First-principles data

| compound | case | functional | remark | result |
|---|---|---|---|---|
| gaseous CHCl2Br | name: bromodichloromethane | CCSD(T)//ωB97X-D3(BJ) | - | vertical IP 10.91 eV; ionization energy (adiabatic) 10.63 eV |
| gaseous Zn(NH2)2 | name: diamidozinc | B2GP-PLYP-D3(BJ)//ωB97X-D3(BJ) | not checked against measurements | vertical IP 9.25 eV; ionization energy (adiabatic) 8.66 eV |
| gaseous MoO2Br | name: bromodioxomolybdenum | PBE0-D3(BJ)//ωB97X-D3(BJ) | not checked against measurements | vertical IP 9.52 eV; ionization energy (adiabatic) 9.20 eV; EA_v 2.12 eV |
| gaseous InMe(acac) | name: (acetylacetonato)(methyl)indium | ωB97M-V//ωB97X-D3(BJ) | not checked against measurements | vertical IP 6.92 eV; ionization energy (adiabatic) 5.75 eV; EA_v 0.91 eV; adiabatic electron affinity E_ea 1.55 eV; anion vertical electron detachment energy (VEDE) 2.16 eV |
| gaseous TiH4 | name: titanium tetrahydride | CCSD(T)//ωB97X-D3(BJ) | not checked against measurements | vertical IP 11.23 eV; adiabatic ionization energy (rearranged cation) 7.67 eV; EA_v 1.32 eV; adiabatic electron affinity E_ea 1.69 eV; anion vertical electron detachment energy (VEDE) 1.87 eV |
| gaseous TaBr2 | name: tantalum dibromide | B2GP-PLYP-D3(BJ)//ωB97X-D3(BJ) | not checked against measurements; a ground state's spin is unsure | vertical IP 7.78 eV; ionization energy (adiabatic) 7.50 eV; EA_v 1.58 eV; adiabatic electron affinity E_ea 1.73 eV; anion vertical electron detachment energy (VEDE) 1.78 eV |
| gaseous RhCl2(NH2) | name: amidodichlororhodium | CCSD(T)//ωB97X-D3(BJ) | not checked against measurements; a ground state's spin is unsure | vertical IP 9.33 eV; EA_v 2.03 eV; adiabatic electron affinity E_ea 3.01 eV |
| gaseous MoMe2 | name: dimethylmolybdenum | PBE0-D3(BJ)//ωB97X-D3(BJ) | not checked against measurements | vertical IP 7.49 eV; ionization energy (adiabatic) 7.40 eV; EA_v 0.26 eV |
| gaseous ZrEt4 | name: tetraethylzirconium | B2GP-PLYP-D3(BJ)//ωB97X-D3(BJ) | not checked against measurements | vertical IP 8.53 eV; adiabatic ionization energy (rearranged cation) 7.18 eV; adiabatic electron affinity E_ea 0.01 eV; anion vertical electron detachment energy (VEDE) 0.54 eV |
| gaseous LuF | name: lutetium monofluoride | ωB97M-V//ωB97X-D3(BJ) | not checked against measurements | vertical IP 7.31 eV; ionization energy (adiabatic) 7.28 eV |
| gaseous GeCl(NH2)3 | name: triaminochlorogermane | ωB97M-V//ωB97X-D3(BJ) | not checked against measurements | vertical IP 10.04 eV; ionization energy (adiabatic) 9.04 eV; adiabatic electron affinity E_ea 0.08 eV; anion vertical electron detachment energy (VEDE) 2.34 eV |
| gaseous ZnH(NMe2) | name: (dimethylamido)hydridozinc | ωB97M-V//ωB97X-D3(BJ) | not checked against measurements | vertical IP 7.73 eV; ionization energy (adiabatic) 7.54 eV |
| gaseous RhH(CO)4 | name: tetracarbonylhydridorhodium | ωB97M-V//ωB97X-D3(BJ) | not checked against measurements | vertical IP 8.87 eV; ionization energy (adiabatic) 7.91 eV; adiabatic EA (anion rearranges during geometry optimization) 0.33 eV; VDE (rearranged anion) 1.82 eV |
| gaseous Ir(C5Me5)(CO)2 | name: dicarbonyl(pentamethylcyclopentadienyl)iridium | ωB97M-V//ωB97X-D3(BJ) | not checked against measurements | vertical IP 6.90 eV; ionization energy (adiabatic) 6.64 eV |
| gaseous pyridine | - | B2GP-PLYP-D3(BJ)//ωB97X-D3(BJ) | - | vertical IP 9.69 eV; ionization energy (adiabatic) 9.13 eV |
| gaseous CoCp | name: (cyclopentadienyl)cobalt | B2GP-PLYP-D3(BJ)//ωB97X-D3(BJ) | - | vertical IP 7.03 eV |